Simulation summary

InGa$_{6}$As$_{4}$Sb$_{3}$ (Cm) by PET-OMat-S (machine-learned potential) => lowest optical phonon frequency at Γ (imaginary shown as negative) 39.00 cm^-1